InSH (Pm), -1% uniaxial strain along [001] | HSE06+D3 | average volume per atom: 22.5 A^3/atom
CrVTiN3 (P3m1) | LDA (remark: not the ground state) | density of states N(E) averaged over approximately E_F ± 0.2 eV: 0.700 states/eV per atom | electron spin polarization in an energy window around E_F: 13.46 % | maximum spin magnetic moment on a single atom: 1.692 μB
Rb3NaAu2As2 (Pm) | PET-MAD-S 1.6 (machine-learned potential) | lowest ω_opt(Γ) (< 0 if imaginary): 42.51 cm^-1
NaAcPb2S4 (Cccm) | PET-OMat-S+D3(BJ) (machine-learned potential) | G_VRH: 26.69 GPa | Hill-averaged Young's modulus: 68.68 GPa | highest zone-center phonon frequency of the computed cell: 291.6 cm^-1 | energy relative to the I4/mmm ordering: 20.40 meV/atom | VRH Poisson's ratio: 0.286 | longitudinal sound speed in the polycrystalline material: 3.749 km/s
AgTaNbSb3 (I212121) | r2SCAN | average volume per atom: 20.9 A^3/atom
CaAl2Te4 (I422), +3% biaxial strain in the (110) plane, other dimensions held | HSE06 | computed band gap: 2.08 eV
Zr2MnIr2CoAl2 (P-4m2) | MACE-MPA-0 (machine-learned potential) | formation enthalpy: -0.65 eV/atom
ordered AlP0.75As0.25 (R3m), using the Ga4P3As cell parameters | r2SCAN | CBM effective mass: 0.32 mₑ